First-principles data

- triclinic MgCd₅S₂Te₄ [P1], neutral interstitial H atom, 24-atom cell, from the pure elements: DFT-HSE06 (remark: doubtful: it includes the strain energy of another functional's geometry) formation enthalpy 1.88 eV
- tetragonal In₂AlTe₄ [I4̄2m], neutral Te vacancy defect, 28-atom cell, from the pure elements: DFT-r2SCAN formation enthalpy 1.00 eV
- rhombohedral RbSnCl₃ [R3̄], neutral Rb vacancy defect, 30-atom cell, from the pure elements: DFT-r2SCAN formation enthalpy 4.38 eV
- tetragonal Ba₂Ti₅O₉ [P4/mmm], neutral interstitial H atom, 32-atom cell, from the pure elements: DFT-HSE06 (remark: doubtful: it includes the strain energy of another functional's geometry) formation enthalpy -0.82 eV
- Au4In5Sn3 [Fmm2], neutral Au vacancy, 24-atom cell, from the pure elements: PET-OMat-S (machine-learned potential) formation enthalpy 1.03 eV
- NiGe2 [Fm-3m], neutral Ge-on-Ni antisite, 24-atom cell, Ni-rich: DFT-PBEsol formation enthalpy 2.58 eV
- Li2PtF6 [P42/mnm], neutral Pt vacancy, 36-atom cell, from the pure elements: N12 (remark: doubtful: it includes the strain energy of another functional's geometry) formation enthalpy 10.28 eV
- tetragonal AgGa₆ [P4/mmm], neutral Ga vacancy defect (8-fold site), 28-atom cell, Ga-rich: DFT-HSE06 (remark: doubtful: it includes the strain energy of another functional's geometry) formation enthalpy 0.27 eV